cubic CsO<sub>4</sub>Cl by GGA-PBE -> lattice constant a 8.082 angstrom, crystallographic density D<sub>x</sub> 2.923 g/cm3, average distance from each atom to its closest neighbor 1.791 angstrom, smallest first-neighbour distance of chlorine 1.467 angstrom, largest Cl–ligand distance in the first coordination shell 1.467 angstrom [observed: a = 7.97 Å (cubic, high-temperature phase, above 220 C); CsO4Cl (Pnma): density = 3.33 g/cm³ (277 K)]